Calculated properties

Task: estimate the r²SCAN result for AlRhRuTi (space group No. 216).
Answer: B0 227 GPa

Q: What does r²SCAN give for F₄K₂O₂Te (space group No. 87) (at the lattice parameters of Rb₂TeO₂F₄)?
A: The B0 is 9 GPa.

Task: estimate the PET-OMAD-S (machine-learned potential) result for GaSiZr₆ (space group No. 187).
Answer: B0 108 GPa

Task: estimate the SevenNet-l3i5 (machine-learned potential) result for HfN₅Ti₂V₂ (space group No. 160).
Answer: B0 285 GPa